DFT results

trimethylsilylated α-cristobalite SiO2(101) with 2.4 OSiMe3 and 2.4 OH per nm², etch step (*O)Si(CH3)3 + FNO(g) → (*O)SiF(CH3)2 + CH3(NO)(g) (FNO replacing CH3), 1.63 nm^2 surface supercell
functional: HSE06-D3(BJ)//r2SCAN+rVV10
remark: not checked against measurements; a better way to the gas may need less; a structure isn't fully relaxed
reaction energy of the product desorption step: 0.37 eV